formula  case  theory  remark  interaction energy at a separation of 0.9 Å [eV]  interaction energy at a separation of 1 Å [eV]  interaction energy at a separation of 1.1 Å [eV]  interaction energy at a separation of 1.2 Å [eV]  interaction energy at a separation of 1.3 Å [eV]  interaction energy at a separation of 1.4 Å [eV]
single gas-phase pair of neutral Na and K atoms  lowest electronic state found, relative to the separated-atom limit  scalar-relativistic MP2  not checked against measurements  85.52  61.09  43.67  30.67  21.22  14.60